First-principles data

[HSE06+D3] HfSbSiSe6 (space group P-1, no. 2): formation enthalpy = -0.71 eV per atom
[r2SCAN+rVV10] SnSb2Se3S (space group Immm, no. 71): formation enthalpy = -0.21 eV per atom
[r2SCAN+U+rVV10] GeW2O7 (space group P2_1, no. 4): formation enthalpy = -2.03 eV per atom
[r2SCAN+rVV10] AlCrO4F (space group C2/c, no. 15): formation enthalpy = -2.55 eV per atom
[DFT (r2SCAN)] ordered BaSn0.5Ge0.5O3 (space group Fm-3m, no. 225): formation enthalpy = -2.40 eV per atom
[DFT (r2SCAN)] Sr4ON2 (space group P4_122, no. 91): formation enthalpy = -1.27 eV per atom
[DFT (r2SCAN)] Cu2CrO5 (space group I41/a): formation enthalpy = -1.22 eV per atom
[r2SCAN+U+rVV10] CoInF7 (space group P2_1, no. 4): formation enthalpy = -2.16 eV per atom